formula & case & functional & remark & result \\
\hline
initially clean Al(100) surface with F at a coverage of 12.6 × 10¹⁴ cm⁻² & recoil ejection of F from the surface, outermost surface F, 2-fold coordinated to Al, kicked straight out along the normal, lateral cell area 1.27 nm², 0 K & r2SCAN molecular dynamics & not checked against measurements; the fragment may still share charge with the slab where its flight was stopped & outward kinetic energy left to the F once it has escaped (estimated after a recoil of 9.717 eV) 0.29 eV \\
aminated monoclinic HfO2(001), with 3.8 bridging NH2 and 3.8 bridging OH per nm², then modified (added HF: 5.7 per nm²) & recoil ejection of F from the surface, F knocked outward at 0° to the surface normal, starting 2.32 Å below the highest atom, 1 F-Hf bond to the substrate, 1.06 nm² supercell at 0 K & r2SCAN molecular dynamics & not checked against measurements & outward kinetic energy left to the F once it has escaped (estimated after a recoil of 9.191 eV) 0.73 eV; outward kinetic energy left to the F once it has escaped (estimated after a recoil of 10.58 eV) 2.02 eV \\
initially clean Mo(100) surface with F at a coverage of 7.6 × 10¹⁴ cm⁻² & recoil ejection of F from the surface, F atom 0.01 Å below the topmost atom, with 2 F-Mo bonds to the surface, recoil along the outward surface normal, 0.79 nm² cell, 0 K & r2SCAN molecular dynamics & not checked against measurements & outward kinetic energy left to the F once it has escaped (estimated after a recoil of 8.123 eV) 2.35 eV \\